HSE06-D3(BJ)//r2SCAN+rVV10 with a CCSD(T) cluster correction run on a-SiO2 (4.1 OH/nm²), reaction O-H* + O-SnI3* → (O)2SnI2* + HI (later ligand exchange; following O-H* + SnI4 → O-SnI3* + HI; the grafted Sn is bonded to one O of the surface), in-plane supercell area of 1.45 nm² (remark: not checked against measurements; one patch of a glass that a learned potential made) finished: reaction energy (to the separated products) = 1.48 eV, reaction energy (to the adsorbed products, before desorption) = 1.04 eV, desorption energy of the gaseous product = 0.44 eV
optB88-vdW on rev-vdW-DF2 geometries run on uncoated ZrN(100) substrate, ordered monolayer of the amine C6H7N (R-NH2 → RNH2*, R = phenyl), molecular coverage 4.77 nm⁻², 2 per periodic cell (remark: not checked against measurements; noisy by about 0.05 eV) finished: work function of the uncoated surface = 2.70 eV
r2SCAN on HSE06 geometries run on BN (F-43m), S on N's site next to a vacancy of B, charge +1, spin 1/2, about Cs symmetry, nucleus: B with 4 N at 1.55 to 1.58 Å, 1.55 Å from the atom with the most spin, mean of 2 alike (remark: may be spin-contaminated; in a test radical the isotropic part was over 25% off the all-electron value) finished: isotropic ¹¹B hyperfine coupling a = -18.7 MHz, axial ¹¹B hyperfine coupling b (A∥ = a + 2b) = 2.44 MHz
HSE06 on r2SCAN geometries run on a-In-Ga-O (cation ratio In:Ga = 3:1), O atom (neighbours In at 2.12 Å (which has 5 O), In at 2.12 Å (6 O), In at 2.18 Å (5 O); 2.54 Å from the defect) at an O vacancy holding one H (charge +1; as H on metal; the missing O was bonded to 3 In and 1 Ga; nearest metals Ga at 2.0 Å, In at 2.1 Å, In at 2.2 Å, In at 2.4 Å and In at 3.6 Å) (remark: such values missed their lab check; a learned potential made the glass) finished: quadrupole coupling C_Q of ¹⁷O = 5.37 MHz, field-gradient asymmetry η = 0.78
HSE06 (partly with r2SCAN force constants) + T-matrix and Boltzmann transport run on GaInZnO4 (R3m), arsenic at the indium position (AsIn), ordered model, charge q = 0, n_def = 1×10²⁰ cm⁻³ (remark: the same calculation in r2SCAN missed its lab check; the real, disordered material conducts heat much less well) finished: mean phonon-defect scattering rate (0.5 THz) = 0.015 ns⁻¹, mean phonon-defect scattering rate (1.5 THz) = 1.4 ns⁻¹
r2SCAN with half a core hole run on a-Ga-Zn-O (cation ratio Ga:Zn = 1:1), O atom (neighbours Ga at 1.86 Å (which has 4 O), Ga at 1.90 Å (4 O), Zn at 1.93 Å (4 O)), undefected host, quenched structure no. 7, broadening width 1 eV, energies corrected to reproduce the experimental peak in ZnO (remark: such values missed their lab check; a learned potential made the glass) finished: onset of the O K-edge absorption (where the cross-section reaches 0.25 Mb) = 532.98 eV, centroid of the O K-edge absorption (over 528 to 548 eV) = 539.00 eV, peak energy of the O K-edge absorption (1st of 2 peaks) = 535.6 eV, peak energy of the O K-edge absorption (2nd of 2 peaks) = 538.3 eV
ωB97X-D3(BJ) run on ligand-transfer intermediate in the gas-phase reaction Pt(CH2CHCH2)2 + AlH3 → PtH(CH2CHCH2) + AlH2(CH2CHCH2), S = 0, new bonds formed and old bonds not yet broken finished: Al-C distance (bond that the reaction forms) = 2.03 Å, Al-C Mayer bond order (bond that the reaction forms) = 0.90
LDA run on parallel heterobilayer of MgCl2 on PtSe2 with AbC AbC stacking, site letters run upward, cations lowercase and anions uppercase, layers constrained to equal in-plane lattice constants (remark: not checked against measurements) finished: valence band maximum relative to the vacuum above = -5.564 eV, conduction band minimum relative to the vacuum above = -4.221 eV
r2SCAN on HSE06 geometries run on beta-Si3N4, complex formed by titanium at the silicon position and phosphorus at the silicon position (TiSi–PSi), charge 0, spin 1/2, about C1 symmetry, nucleus: Ti with 4 N at 1.91 to 1.98 Å, part of the defect and with the most spin (remark: transition-metal guests' couplings missed their lab check; the orbital term is left out, and may be large; in a test radical the isotropic part was over 25% off the all-electron value) finished: axial ⁴⁷Ti hyperfine coupling b (A∥ = a + 2b) = -12.6 MHz
r2SCAN run on a-In-Ga-O (cation ratio In:Ga = 1:5), Ga atom (bonded to 4 O; 2.85 Å from the defect) at interstitial H (charge +1; as a hydroxyl; nearest metals Ga at 2.3 Å, Ga at 2.6 Å, Ga at 2.8 Å, Ga at 2.8 Å and Ga at 2.8 Å) (remark: such values missed their lab check; a learned potential made the glass) finished: quadrupole coupling C_Q of ⁷¹Ga = -12.0 MHz, field-gradient asymmetry η = 0.65
r2SCAN+rVV10 run on Al-substituted m-phase ZrO2 (P21/c) with an Al cation fraction of 12.5% and a compensating O-vacancy fraction of 3.12%, epitaxially strained to the (111) plane of the polar phase at +2% biaxial strain, in its own lowest-energy orientation, single Zr28Al4O62 SQS finished: mean Born effective charge of Al = 3.40 e, mean Born effective charge of Zr = 5.20 e, mean Born effective charge of O = -2.57 e
r2SCAN run on a-In-Zn-O (cation ratio In:Zn = 1:2), Zn atom (bonded to 4 O; 3.92 Å from the defect) at an O vacancy holding one H (charge +1; as H on metal; the missing O was bonded to 4 Zn; nearest metals Zn at 1.9 Å, Zn at 1.9 Å, Zn at 2.0 Å, Zn at 2.5 Å and Zn at 3.5 Å) (remark: such values missed their lab check; a learned potential made the glass) finished: quadrupole coupling C_Q of ⁶⁷Zn = 16.0 MHz, field-gradient asymmetry η = 0.78